We ran r2SCAN on tetragonal Pd2Pt9Zn (P4/mmm, tetragonal) and found that its density of states at the Fermi energy is 1.31 per eV per atom. When cubic NiAlCr4S8 (F-43m, cubic) is calculated with HSE06, the calculated smallest direct gap is 1.85 eV. We ran r2SCAN on monoclinic Ti6Pt5Zn (C2/m, monoclinic) and found that its Ti–Pt nearest-neighbor distance is 2.75 Å, its shortest Ti–Ti bond length is 2.77 Å and its Ti–Zn nearest-neighbor distance is 2.78 Å. When LaAu3Bi (Cmcm) is calculated with r2SCAN, the shortest Au–Au bond length is 2.71 Å, the Au–Bi nearest-neighbor distance is 2.99 Å and the La–Au nearest-neighbor distance is 3.26 Å.